We ran PBEsol on B2NAs [P-4m2, no. 115] (+3% [110] uniaxial strain) and found that its lowest zone-centre optic mode frequency (negative when imaginary) is 295.4 cm-1.
When HfWAlC [P-6m2, no. 187] is calculated with PET-OMAD-S (machine-learned potential), the lowest zone-centre optic mode frequency (negative when imaginary) is 57.84 cm-1.